DFT results

ωB97M-V//r²SCAN+rVV10 predicts that the reaction C2H5S* + H2 → EtSH + H* at a full inhibitor layer of ethanethiol (bound by EtSH + OH* → C2H5S* + H2O; 4.5 per nm²) on a-Al2O3 slab with 7.2 surface OH per nm² (1.11 nm² periodic slab model) (remark: r2SCAN+rVV10 missed its lab check on layers' densities and losses; an approximate top, which may be no true saddle; one patch of a glass that a learned potential made; the slab has a lower form) has a ΔE‡ (from the adsorbed state) of 1.71 eV and an E_TS − E(separated reactants) of 1.63 eV.
r²SCAN+rVV10 gives MoOCl4 adsorbed on dried amorphous SiO2, with strained, exposed Si and 1.4 free OH per nm² (coverage 0.69 per nm², intact) (remark: this method missed its lab check; one small patch, and a learned potential made the glass; the surface is metastable, as it has a lower form; at best metastable, as a reacted form is lower in r2SCAN+rVV10) an E_slab+ads − E_slab − E_ads,free of -0.88 eV.